First-principles data

free-standing (001) slab of nonpolar orthorhombic (Pbcn) Hf0.5Zr0.5O2 with 6 cation layers, Miller indices referred to a 5.0 × 5.7 × 5.2 Å cell, alternating Hf and Zr planes, 1 H2O adsorbed per 28 Å² cell on each surface by HSE06 on r2SCAN+rVV10 geometries (remark: this method missed its lab check; sensitive to the arrangement of H; the k-mesh can miss a band edge) -> ionisation energy (from the bulk band edge, mean of both faces) 7.40 eV
a free-standing (010) film of 6 cation layers cut from polar orthorhombic (Pca21) ZrO2, polar axis c, with 1 HCl taken up on each face per 27 Å² cell by HSE06 on r2SCAN+rVV10 geometries (remark: this method missed its lab check; sensitive to the arrangement of H; the k-mesh can miss a band edge) -> ionisation energy (from the bulk band edge, mean of both faces) 9.05 eV
vacuum-separated HfO2 (100) slab containing 8 cation planes and constructed from the tetragonal structure (space group P42/nmc), indexed with a = 3.6 Å, b = 3.6 Å, c = 5.2 Å, coverage of 3 NH3 per 37 Å² on each surface by r2SCAN+rVV10 (remark: the same calculation in HSE06 missed its lab check; some molecules are loosely bound and turn easily; sensitive to the arrangement of H; the k-mesh can miss a band edge) -> ionisation energy (from the bulk band edge, face with the higher vacuum level) 5.46 eV, ionisation energy (from the bulk band edge, face with the lower vacuum level) 5.40 eV